DFT results

formula  symmetry  case  method  remark  defect formation energy [eV]
trigonal AgZn₇Ga₄  P-3m1  neutral vacant Ag site (Va_Ag), 48-atom simulation cell, with respect to the elemental phases  GGA-PBEsol  -  0.7
triclinic Pb₂Se₅  P1  neutral native Pb interstitial (Pbᵢ), 35-atom cell, Pb-rich growth conditions  GGA-PBEsol  -  -0.1
Hf2Ti3Rh  R-3m  neutral Hf-on-Rh antisite, 24-atom cell, from the pure elements  optPBE-vdW  doubtful: it includes the strain energy of another functional's geometry  3.8
monoclinic Na₃VBr₆  C2  neutral vacant Na site (Va_Na) (site 2 of 3), 30-atom simulation cell, with respect to the elemental phases  r²SCAN+D3(BJ)-ATM  -  3.9
tetragonal W₃MoGe₄Si₄  P4mm  neutral vacant Mo site (Va_Mo), 48-atom simulation cell, with respect to the elemental phases  GGA-PBEsol  -  3.5
Na2ThF6  P-31m  neutral F vacancy, 27-atom cell, from the pure elements  HSE  doubtful: it includes the strain energy of another functional's geometry  6.7
ScHfIrRh  F-43m  neutral Hf-on-Rh antisite, 32-atom cell, from the pure elements  r²SCAN  -  3.2
tetragonal Pd₅Ag₄Zn  P4/mmm  neutral vacant Ag site (Va_Ag) (site 2 of 2), 40-atom simulation cell, with respect to the elemental phases  GGA-PBEsol  -  1.6